Calculated properties

amorphous SiO2 with 4.1×10¹⁴ OH/cm², reaction O-H* + AlMe2(OiPr) → O-AlMe(OiPr)* + CH4 (first ligand exchange), 1.45 nm² supercell | RPBE//r²SCAN+rVV10 (remark: not checked against measurements; includes a rearrangement after desorption; one patch of a glass that a learned potential made; the reference surface relaxed to a lower form) | ΔE_des of the gaseous product: -0.73 eV
amorphous InGaZnO4 of low density (5.53 g/cm³), In atom (bonded to 4 O; to 5 O without the defect; 2.30 Å from the defect) at an O vacancy holding one H (charge +1; as H on metal; the missing O was bonded to 1 In, 1 Ga and 1 Zn; nearest metals Ga at 1.7 Å, Zn at 2.0 Å, In at 2.3 Å, Ga at 2.8 Å and Ga at 3.3 Å) | r²SCAN (remark: such values missed their lab check, which had only other elements; a learned potential made the glass; includes a lasting rearrangement of the glass) | nuclear quadrupole interaction constant C_Q(¹¹⁵In): 296 MHz | electric field gradient asymmetry parameter: 0.15